r2SCAN meta-GGA predicts that sulvanite-type Cu3Se4V has an average LO phonon energy of 24 meV.

r2SCAN+rVV10 and r2SCAN predicts that Ba6PdSe5 (C2/m) has an average LO phonon energy of 20 meV.

r2SCAN meta-GGA predicts that As2CaZn2 (P-3m1) has an average LO phonon energy of 30 meV.

r2SCAN meta-GGA gives LiMgPdSn-type AlCoFeTi an average LO phonon energy of 46 meV.

r2SCAN+rVV10 and r2SCAN gives Ba2HgS5 (Pnma) an average LO phonon energy of 24 meV.

r2SCAN meta-GGA gives BiCuF2S (Cmcm) an average LO phonon energy of 28 meV.

r2SCAN meta-GGA gives Ca5N2S2 (C2/m) an average LO phonon energy of 47 meV.

r2SCAN+rVV10 and r2SCAN predicts that Hg2O4S (P2/c) has an average LO phonon energy of 31 meV.

r2SCAN meta-GGA gives CuLaOS (P4/nmm) an average LO phonon energy of 41 meV.

r2SCAN meta-GGA predicts that CN2O2Sm2 (P-3m1) has an average LO phonon energy of 61 meV.

r2SCAN+rVV10 and r2SCAN predicts that MgSrTe2 (R-3m) has an average LO phonon energy of 27 meV.

r2SCAN meta-GGA predicts that CuLuO8W2 (P2/c) has an average LO phonon energy of 47 meV.

r2SCAN meta-GGA gives BeHgS2 (Pmn2_1) an average LO phonon energy of 30 meV.

r2SCAN+rVV10 and r2SCAN gives Cs3BP2 (C2/c) an average LO phonon energy of 20 meV.

r2SCAN meta-GGA gives HfPtSn (F-43m) an average LO phonon energy of 23 meV.

r2SCAN meta-GGA predicts that Ge3P4 (P-43m) has an average LO phonon energy of 39 meV.

r2SCAN+rVV10 and r2SCAN gives Sr2CaS3 (P-3m1) an average LO phonon energy of 39 meV.

r2SCAN meta-GGA gives BLaO5Si (P3_1) an average LO phonon energy of 64 meV.

r2SCAN meta-GGA gives AuNa2O2Rb (Pnnm) an average LO phonon energy of 24 meV.

r2SCAN meta-GGA predicts that AsB2P (I-42d) has an average LO phonon energy of 85 meV.

r2SCAN meta-GGA predicts that cubic double perovskite Ba2MgO6W has an average LO phonon energy of 68 meV.

r2SCAN meta-GGA predicts that high-pressure delta-O5V2 has an average LO phonon energy of 82 meV.

r2SCAN meta-GGA predicts that HfSnO4 (I-4m2) has an average LO phonon energy of 80 meV.

r2SCAN+rVV10 and r2SCAN gives Cd4MgS5 (I-4) an average LO phonon energy of 38 meV.